Computed values

We ran r2SCAN+rVV10 on a surface Al atom (bonded to 5 O, and to F of the adsorbate; 0.9 Å below the adsorbate-free surface's top heavy atom) beside reacted PF5 (split into F4HOP (with OH from the slab, with no bond to the surface) and F (on Al)) on hydroxylated α-Al2O3(0001) (15.3 bridging OH/nm²) (coverage 0.73 × 10¹⁴ cm⁻²) (remark: other products may be lower) and found that its d_min(Al–O) is 1.80 angstrom, its maximum bond distance r_max(Al–O) is 1.94 angstrom and its d(Al–F_ads) is 1.79 angstrom.